## SnPbGe3Si3 (space group Pm), +1.6% biaxial strain parallel to (001)
SevenNet-0 (machine-learned potential) results
minimum optical phonon frequency ω_min at the Γ point (imaginary modes negative): 42.16 cm⁻¹

## V4Pd (space group Fmmm)
DFT-HSE06 results
density of states within about 0.4 eV of the Fermi energy: 0.814 states/eV per atom

## Al2Se2Te (space group Immm)
DFT-PBEsol results
modulus of rigidity (Hill average): 30.13 GPa
VRH-averaged elastic modulus E: 75.41 GPa
polycrystalline Poisson's ratio ν (Hill average): 0.251
longitudinal sound speed in the polycrystalline material: 4.353 km/s
transverse elastic wave velocity in the polycrystal: 2.509 km/s
ΘD (elastic): 289.4 K

## V5Pt (space group Cmmm), in the unit cell of V5Ni
DFT-r2SCAN results
mean nearest-neighbor separation: 2.475 Å
⟨d⟩ from the Pt site to its 14 NNs: 2.733 Å